First-principles data

triclinic Ge₁₁Si₁₈As₃ [No. 1] by r²SCAN -> nearest neighbours (Si–Si) 2.31 Å, nearest neighbours (Si–As) 2.35 Å, nearest neighbours (Ge–Si) 2.37 Å
monoclinic ZrK₂Cl₄F₂ [No. 12] by r2SCAN+rVV10 -> nearest neighbours (Zr–F) 1.98 Å, nearest neighbours (Zr–Cl) 2.49 Å, nearest neighbours (K–F) 2.68 Å